DFT results

We ran transition-state theory on r2SCAN+rVV10 (no better than guessing on published processes) on the initial uptake of (cyclopentadienyl)tris(dimethylamido)hafnium after the inhibitor (dimethylamino)trimethylsilane (100 Pa; a layer with a one-molecule gap in each cell wherever it stays) on pair of bare W(110) and, as its reference, amorphous SiO2 with 4.1 OH/nm² (precursor at 10 Pa) (remark: this method missed its lab check on sticking probabilities; first steps on ideal surfaces, not a film's selectivity; one patch of a glass that a learned potential made; the slab has a lower form; this approach missed its lab check on selectivity; uptake on SiO2 is rough; uptake on W(110) may be too high) and found that its log10[uptake rate on W(110) / uptake rate on SiO2] at 150 °C is 1.5 and its log10[uptake rate on W(110) / uptake rate on SiO2] at 250 °C is 2.7.